Calculated properties

Task: estimate the PBEsol result for InAl2P3 in Imm2.
Answer: density ρ 3.301 g/cc, mean NN distance 2.390 Å, a 3.960 Å, unit cell dimension b 11.87 Å, c-axis lattice parameter 5.600 Å and average of the 4 shortest interatomic distances from the P site 2.427 Å

Task: estimate the r2SCAN result for LaBiFe2O6 in R32.
Answer: density ρ 7.599 g/cc, mean NN distance 2.081 Å, a 5.604 Å, c-axis lattice parameter 13.39 Å, average distance from La to its 9 nearest neighbors 2.659 Å and average distance from Bi to its 9 nearest neighbors 2.634 Å

Q: What does r2SCAN give for Rb5NaC2O6F2 in Pm?
A: The density ρ is 3.490 g/cc, the mean NN distance is 1.916 Å, the a is 7.452 Å, the unit cell dimension b is 5.918 Å, the c-axis lattice parameter is 7.524 Å and the cell angle beta (conventional cell) is 119.3 °.

Task: estimate the r2SCAN result for CsCl-type PdAl.
Answer: density ρ 7.799 g/cc, mean NN distance 2.642 Å, a 3.051 Å and average of the 8 shortest interatomic distances from the Al site 2.642 Å
When it is measured, the density is 7.812 g/cm³ (cubic, phase stable above 1128 K, X-ray) and a = 3.046 Å (CsCl type (B2), high-temperature form, X-ray diffraction).

Q: What does r2SCAN give for Be2Zn3S4Se in I-4m2?
A: The density ρ is 3.884 g/cc, the mean NN distance is 2.247 Å, the a is 3.692 Å, the c-axis lattice parameter is 26.43 Å and the average of the 4 shortest interatomic distances from the Be site is 2.205 Å.

Q: What does r2SCAN give for Ti2Co3Al in R-3m?
A: The density ρ is 6.592 g/cc, the mean NN distance is 2.467 Å, the a is 4.821 Å, the c-axis lattice parameter is 11.24 Å and the average of the 16 shortest interatomic distances from the Ti site is 2.813 Å.

Task: estimate the r2SCAN result for MgSiPSb in Cc.
Answer: density ρ 3.397 g/cc, mean NN distance 2.411 Å, a 8.570 Å, unit cell dimension b 8.584 Å, c-axis lattice parameter 6.796 Å and cell angle beta (conventional cell) 126.7 °

Q: What does r2SCAN give for CaAgGe in P6_3/mmc?
A: The density ρ is 5.606 g/cc, the mean NN distance is 2.820 Å, the a is 4.559 Å, the c-axis lattice parameter is 7.260 Å and the average of the 3 shortest interatomic distances from the Ag site is 2.632 Å.